Calculated properties

- InBN2 [P3m1], on the lattice of GaBN2: HSE06 calculated direct band gap 2.801 eV, hole eff. mass (directional harmonic avg.) 0.743 mₑ
- NaAg3HfS4 (sodium silver hafnium sulfide) [P-43m, #215]: PBEsol heat of formation -0.77 eV per atom
- K2MnGeF6 [R-3, #148], +2% biaxial strain in the (0001) plane, other dimensions held: HSE06 net spin moment 0.50 μ_B/atom
- Zn3STe2 [C222, #21], -0.75% biaxial strain in the (001) plane: Stillinger-Weber (force field) (remark: doubtful: it relaxed to a cell whose proportions differ from the given one's by over 8%) strain energy 0.776 meV/atom, average in-plane stress (tensile positive) -0.692 GPa
- C5H10N2NiO8 [P-1, #2], at 4 GPa: HSE06 net spin moment 0.08 μ_B/atom
- In5AlAs6 [Pm]: HSE06 cell volume per atom 27.4 Å3/atom
- Ge2ZrTiO6 [Pm, #6], on the lattice of Ge2HfZrO6: SOGGA11-X calculated VBM–CBM gap 5.42 eV
- MgZn7O8 (magnesium zinc oxide) [Cm, #8], +1.6% biaxial strain in the (100) plane: mBJ hole eff. mass (directional harmonic avg.) 1.226 mₑ
- CuAuAgIn intermetallic [F-43m, #216]: BLYP cell volume per atom 19.1 Å3/atom
- Au5Zn3 [P4/mmm], +1.5% biaxial strain in the (001) plane, other dimensions held: r2SCAN average nearest-neighbor distance 2.721 angstrom, minimum first-shell distance around Au 2.697 angstrom, d_max from Au to its first coordination shell 3.286 angstrom
- Ti3Co3GeSi2 [P-6, #174], -1.5% uniaxial strain along [0001]: r2SCAN mean lateral strain ε_lat 0.507 %
- TiMn4In intermetallic [F-43m, #216]: r2SCAN+rVV10 (remark: doubtful) cell volume per atom 16.5 Å3/atom